Formula & Space group & System & Functional & Remark & Result \\
\hline
hydroxylated rutile SnO2(110), with 4.7 terminal OH and 4.7 bridging OH per nm², after replacing 4.7 OH per nm² by F & - & reaction OH(surface) + 1/2 F2(g) → F(surface) + 1/2 O2(g) + 1/2 H2(g), 1.29 nm² slab cell & HSE06//r²SCAN+rVV10 & not checked against measurements; sensitive to the slab's thickness & mean reaction energy between zero coverage and this coverage -0.54 eV \\
SiCl$_{3}$N(CH$_{3}$)$_{2}$* → N(CH$_{3}$)$_{2}$* + SiCl$_{3}$* on Si-terminated IrSi(011) (b < a < c) & - & - & harmonic transition-state theory on rev-vdW-DF2 & this method missed its lab check on barriers; only an estimate, as no saddle converged; further bonds break past the saddle & log10 of the forward rate coefficient in s⁻¹ at 200 °C 8.5; log10 of the forward rate coefficient in s⁻¹ at 300 °C 9.2; log10 of the forward rate coefficient in s⁻¹ at 400 °C 9.7; log10 of the reverse rate constant in s⁻¹ at 300 °C, per site at unit coverages -1.8; log10 of the reactive uptake coefficient per gas-surface collision at T = 300 °C -0.8 \\
H2O adsorbed on N/Ti-terminated TiN(100) & - & - & detailed balance with unit sticking on r²SCAN+rVV10//rev-vdW-DF2 & the same calculation in rev-vdW-DF2 missed its lab check on binding energies & log₁₀ of the desorption rate coefficient in s⁻¹ at 200 °C 8.4; log₁₀ of the desorption rate coefficient in s⁻¹ at 300 °C 9.5; log₁₀ of the desorption rate coefficient in s⁻¹ at 400 °C 10.3 \\
diamond cubic Si & - & $\mathrm{Ge_{i}}$, total magnetic moment 1 μB for q = +1 and 0 μB for q = 0, metastable configuration at q = +1 & DFT-r2SCAN & one charge is never the lowest (negative U); such values missed their lab check & relaxation energy in charge state +1, from the equilibrium geometry of charge state 0 0.25 eV; relaxation energy in charge state 0, from the equilibrium geometry of charge state +1 0.31 eV \\
amorphous oxide with a metal composition of In:Ga:Zn = 1:2:1 & - & In atom (bonded to 6 O at 2.10 to 2.64 Å), undefected host, quenched structure no. 4 & r²SCAN with semicore states & such values missed their lab check, which had only other elements; a learned potential made the glass; the sign means little, as η is near 1 & ¹¹⁵In quadrupolar coupling constant C_Q -215 MHz \\
splitting of CCHCO* into co-products CHC* and CO* on the (111) face of rhodium & - & - & r²SCAN+rVV10//rev-vdW-DF2 & not checked against measurements; the slab's lower magnetic state isn't used & ΔE$_{r}$ (each adsorbed species calculated separately) -0.65 eV \\
monoclinic HfO$_{2}$ & P2$_{1}$/c, monoclinic & $\mathrm{Hf_{i}}$, total magnetization (μB): 0 for q = +2, 1 for q = +1 & HISS & a lower electronic state was found; such barriers missed their lab check, and real ones can be far lower & height of the crossing point above the initial-state minimum in the configuration coordinate diagram, electron capture at q = +2 0.21 eV; Marcus barrier for electron capture in charge state +2 0.18 eV \\
the aqueous cleavage of the Si-O bond of SiH3-OSiH3 (a cluster model of hydrogen silsesquioxane) by H3PO4 & - & 3 further explicit waters, etchant at 1 mol/L, direct path with no adduct & ωB97M-V/SMD//B3LYP-D4 & this method missed its lab check; the change with temperature is unreliable; a lower path may exist & largest free energy barrier at 80 °C measured from the reactants or any preceding minimum 72.7 kJ/mol; log10 of the Eyring rate constant per bond (s⁻¹) at 80 °C and 1 M etchant 2.1; largest free energy barrier at 160 °C measured from the reactants or any preceding minimum 87.6 kJ/mol; log10 of the Eyring rate constant per bond (s⁻¹) at 160 °C and 1 M etchant 2.4 \\
CHCHC(a) → CHC(a) + CH(a) at the Si-terminated WSi$_{2}$(112) surface, tetragonal polymorph & - & - & harmonic transition-state theory on optB88-vdW//rev-vdW-DF2 & the same calculation in rev-vdW-DF2 missed its lab check on barriers; a much lower path may exist & log10 of the forward rate coefficient in s⁻¹ at 200 °C -10.9; log10 of the forward rate coefficient in s⁻¹ at 300 °C -6.7; log10 of the forward rate coefficient in s⁻¹ at 400 °C -3.8 \\
Si-alloyed anatase TiO$_{2}$ with 3 Si on the Ti sublattice per 8 formula units & - & one SQS supercell relaxed to zero stress, P2 symmetry & r²SCAN+rVV10 & not checked against measurements & VBM O fraction 0.98; Ti contribution to the conduction band minimum 0.98 \\
reaction NiCp(NO)(g) + AlH(CH3)2(g) → NiAl(s) + CpH(g) + HCN(g) + CO(g) + 5/2 H2(g) & - & - & ωB97M(2) with measured sublimation enthalpies and rev-vdW-DF2's formation energy of the solid & the same calculation in ωB97M-V missed its lab check & reaction enthalpy at 298 K -0.65 eV \\
free-standing (10-10) film of 4 cation layers cut from hexagonal (P-3m1) La2O3 & - & indexed with a = 3.9 Å, b = 3.9 Å, c = 6.1 Å, no adsorbates & LDA on r²SCAN+rVV10 geometries & not checked against measurements; it may have no barrier to the lower form; only metastable & surface energy per unit area (mean of both faces) 1.59 J m⁻²; energy relative to the bulk hexagonal (P-3m1) phase 592.1 meV per cation; size of the vacuum-level shift from one face to the other 0.03 eV \\